First-principles data

V adatom on Rh(110) / transition-state theory on RPBE with PBEsol's prefactor (remark: the same calculation in r2SCAN+rVV10 missed its lab check on barriers; the adatom is metastable, as it's lower once it enters or rearranges the surface; functionals disagree on its spin) / rate per path of hopping in the second easiest direction (25 °C): 6.8e-09 s⁻¹ / rate per path of hopping in the second easiest direction (100 °C): 8.1e-05 s⁻¹ / rate per path of hopping in the second easiest direction (250 °C): 3.6 s⁻¹ / rate per path of hopping in the second easiest direction (400 °C): 1300 s⁻¹
Rh adatom on W(100) / transition-state theory on r²SCAN+rVV10 (remark: this method missed its lab check on barriers; the slab's magnetism may be an artefact) / rate per path of hopping in the second easiest direction (25 °C): 4.5e-08 s⁻¹ / rate per path of hopping in the second easiest direction (100 °C): 0.00039 s⁻¹ / rate per path of hopping in the second easiest direction (250 °C): 12 s⁻¹ / rate per path of hopping in the second easiest direction (400 °C): 3800 s⁻¹
Ag adatom on Mo(100) / transition-state theory on RPBE with PBEsol's prefactor (remark: the same calculation in r2SCAN+rVV10 missed its lab check on barriers) / rate per path of hopping in the second easiest direction (25 °C): 1.6e+06 s⁻¹ / rate per path of hopping in the second easiest direction (100 °C): 2.6e+07 s⁻¹ / rate per path of hopping in the second easiest direction (250 °C): 6.5e+08 s⁻¹ / rate per path of hopping in the second easiest direction (400 °C): 3.9e+09 s⁻¹
a single Pt adatom on Ag(110) / transition-state theory on r²SCAN+rVV10 (remark: this method missed its lab check on barriers; the adatom is metastable, as it's lower once it enters or rearranges the surface) / rate per path of hopping in the second easiest direction (25 °C): 1.3e-22 s⁻¹ / rate per path of hopping in the second easiest direction (100 °C): 9.9e-16 s⁻¹ / rate per path of hopping in the second easiest direction (250 °C): 6.6e-08 s⁻¹ / rate per path of hopping in the second easiest direction (400 °C): 0.0014 s⁻¹